First-principles data

* gas-phase dissociative ionization e⁻ + BH(NMe2) → BH + NMe2⁺ + 2 e⁻: PBE0-D3(BJ)//ωB97X-D3(BJ) (remark: not checked against measurements; a ground state's spin is unsure; the ion is taken intact, though it has a lower isomer) thermochemical threshold at 0 K 13.58 eV
* amorphous indium gallium zinc oxide with an atomic ratio of In:Ga:Zn = 5:1:6, O atom (bonded to 1 In and 2 Zn; 2.84 Å from the defect) at an O vacancy holding one H (charge -1; as H on metal; the missing O was bonded to 1 In and 3 Zn; nearest metals Zn at 1.6 Å, Zn at 1.8 Å, In at 2.0 Å, Zn at 2.2 Å and Zn at 3.1 Å): r²SCAN (remark: such values missed their lab check; a learned potential made the glass; it may ionize in a larger cell; metals trap two of the electrons, and in HSE06 such forms are almost never as stable as charge +1) NQCC C_Q for ¹⁷O -3.37 MHz, asymmetry parameter of the nuclear quadrupole interaction 0.83
* gaseous WH2Cl, name: chlorodihydridotungsten: ωB97M-V//ωB97X-D3(BJ) (remark: not checked against measurements) IE_v 8.60 eV, adiabatic ionization energy (AIE) 8.43 eV, EA_v 1.06 eV, adiabatic EA 1.52 eV, vertical photodetachment energy of the anion 2.08 eV
* 4H-silicon carbide (space group P6₃mc, no. 186), C–C complex (Cᵢ–C_{Si}), 4H polytype, charge +2, on the Si site with 4 C at 1.88 to 1.89 Å, atom: Si with 4 C at 1.87 to 2.03 Å, 3.1 Å from the defect: r2SCAN ΔSCF (remark: such values missed their lab check; the frozen core may make Si's shifts 10 to 20% too large) Si 2p XPS chemical shift vs. the equivalent site in the defect-free crystal 1.02 eV, Si 2p core-level binding energy shift relative to the average over Si sites in the perfect crystal 1.00 eV, initial-state term of ΔE_B(Si 2p) (defective minus perfect crystal, same site) 1.08 eV, final-state relaxation contribution to the Si 2p BE shift from the perfect-lattice value at the same site -0.06 eV
* ionizing collision of an electron with a free AlH(NCO) molecule producing Al(NCO) + H⁺ + 2e: ωB97M-V//ωB97X-D3(BJ) (remark: not checked against measurements) thermochemical threshold at 0 K 14.86 eV
* elemental silver, substitutional Co impurity (Co_{Ag}): GGA-PBEsol local magnetic moment on the solute atom 1.7 μ_B, change in total magnetic moment due to the defect 1.4 μ_B
* organosilicate glass (SiCOH) in porous form (methyl:Si = 2:3, cell formula Si₂₇C₁₈O₄₅H₅₄), reaction Si-O + HBr → Si-Br + H-O of one molecule with one Si-O bond, post-reaction structure for a 1.62 Å scissile bond chosen as representative, where the attacked silicon had 4 O ligands and the leaving oxygen bound 2 Si at 141° to the bond: r2SCAN+rVV10 (remark: the glass is a bond-switching model) Si–O distance (attacked atom to leaving atom) 3.84 angstrom, internuclear distance r between the attacked silicon and the bromine of the attacking molecule 2.21 angstrom, Br(molecule)–H(transferred) distance 3.03 angstrom, d(O_leaving–H_transferred) 0.97 angstrom
* bare NiSi (010) substrate (Pnma axes, b < a, c), Cl atom (in Cl3Si; bonded to Si; one of 2 alike) of reacted SiCl4 (split into Cl3Si (on Ni and Si) and Cl (on Si)), surface coverage 0.89 nm⁻²: PBEsol ΔSCF on r2SCAN+rVV10 geometries (remark: its lab check passed, but had no case like this; the thin slab distorts; the surface is metastable, as it has a lower form; other products may be lower) Cl 2p3/2 binding energy (referenced to the Fermi level, calibrated to one measured line) 199.57 eV